When a substitutional Tl impurity at the Ga site in MgGa$_2$SnAs$_4$ (space group #121) (1 in 8) is calculated with PET-OMat-S (machine-learned potential), the substitution energy is 0.92 eV. When a substitutional Ge impurity at the Si site in HfNi$_2$Si$_2$ (space group #139) (1 in 18) is calculated with HSE06, the density of states within about 0.4 eV of the Fermi level is 0.338 states/eV per atom. We ran HSE06 on a substitutional Sn impurity at the Si site in CrB-type yttrium monosilicide (1 in 16) and found that its density of states within about 0.4 eV of the Fermi level is 0.415 states/eV per atom. We ran r2SCAN on neutral antisite Te on the Mn sublattice in RbCuMnTe$_2$ (space group #44) (30-atom cell) and found that its mean outward shift of the defect site's first shell of neighbours is 0.177 Å and its largest shift of a host atom is 0.735 Å. We ran BEEF-vdW on Mo3ReS4Se4 (space group No. 25) and found that its density of states within about 0.4 eV of the Fermi level is 0.240 states/eV per atom. We ran HSE06 on a substitutional Cd impurity at the Mg site (13-fold site) in Mg$_3$Sc$_4$Cu (space group #123) (1 in 12) (remark: doubtful: it includes the strain energy of another functional's geometry) and found that its substitution energy is -0.60 eV. When a 2D sheet of RhPCl$_2$ is calculated with HSE06, the theoretical widest gap near the Fermi level is 3.202 eV and the theoretical gap between filled and empty levels is 3.202 eV. We ran HSE12s on the RhNi$_4$ (1 1 0) surface (space group #139) (7.2 Å film) and found that its theoretical band gap is 0.00 eV.